Mg2VO3 (P-3m1)
functional: r2SCAN
maximum local magnetic moment: 2.09 Bohr magnetons
magnetization: 0.00 T
lowest energy among non-FM spin configurations, referenced to FM: -357 meV per magnetic atom